Computed values

Crystal; Symmetry; Case; Functional; Remark; Result
monoclinic CsC4O3SF9; P21, monoclinic; -; r2SCAN+rVV10 and r2SCAN; signs depend on the cell's orientation; "piezoelectric coefficient e34 0.01 C/m2; piezoelectric coefficient e36 0.02 C/m2"
orthorhombic BaTeF6; Fdd2, orthorhombic; -; DFT-r2SCAN; -; "stiffness coefficient c44 18.0 GPa; stiffness coefficient c55 20.8 GPa; stiffness coefficient c66 11.2 GPa"
orthorhombic BaCeO3; Imma, orthorhombic; -; DFT-r2SCAN; -; "αh 3.23; hole-polaron binding energy Eb 202 meV; polaron-renormalized hole effective mass 3.2 mₑ; average ħω_LO 60 meV"
monoclinic Cu2Mn3O8; C2/m, monoclinic; at 300 K; r2SCAN+U; -; "third-order force as a percentage of the second-order force for classical thermal displacements 14; Γ_4ph as a percentage of Γ_total for heat-carrying phonons 4; off-diagonal contribution to lattice thermal conductivity in percent 2"
hexagonal La2O2Se; P63/mmc, hexagonal; at 300 K; DFT-r2SCAN; -; "phonon frequency at 50% of cumulative κ_lat (grain size 100 nm) 83 cm^-1; phonon frequency at 90% of cumulative κ_lat (grain size 100 nm) 135 cm^-1"
monoclinic Sr5Cr2N6; C2/c, monoclinic; at 600 K; DFT-r2SCAN; -; "a-axis lattice thermal conductivity 0.95 W/(m·K); b-direction phonon thermal conductivity kph 0.83 W/(m·K); c-axis lattice thermal conductivity 0.90 W/(m·K)"
rhombohedral CaY2SnO6; R3, rhombohedral; -; DFT-r2SCAN; signs depend on the cell's orientation; "ionic Pockels coefficient r13 -0.83 pm/V; ionic Pockels coefficient r33 0.75 pm/V; ionic Pockels coefficient r11 -0.33 pm/V; ionic Pockels coefficient r22 -0.46 pm/V; ionic Pockels coefficient r41 -0.26 pm/V; ionic Pockels coefficient r51 0.15 pm/V"
tetragonal Ba2MgSi2O7; P-421m, tetragonal; at 600 K; DFT-r2SCAN; -; "Λ_median of heat-carrying phonons 18 nm; median group velocity vg of the heat carriers 2.6 km/s; median τph (heat carriers) 7.0 ps"
MgCd2Se2S; Cmc21; electrons; HSE06 + SOC; -; "S (900 K, doping 1e+18 cm⁻³) -419 μV/K; S (900 K, doping 1e+19 cm⁻³) -228 μV/K; S (900 K, doping 1e+20 cm⁻³) -81 μV/K"
rhombohedral MgZnSeS; R3m, rhombohedral; -; DFT-r2SCAN; signs depend on the cell's orientation; "piezoelectric charge constant (d15) 3.5 pC/N; piezoelectric charge constant (d22) 1.7 pC/N; piezoelectric charge constant (d31) 1.5 pC/N; piezoelectric charge constant (d33) -3.1 pC/N"
Y3CuGeSe7; P63; -; DFT-r2SCAN; -; largest ωLO among the polar modes 303 cm^-1
monoclinic La2GaAlO6; C2/m, monoclinic; -; DFT-r2SCAN; -; "conduction-band Fröhlich electron–phonon coupling constant 2.27; e⁻ polaron binding energy 161 meV; conduction-band polaron mass 1.1 mₑ; average ħω_LO 69 meV"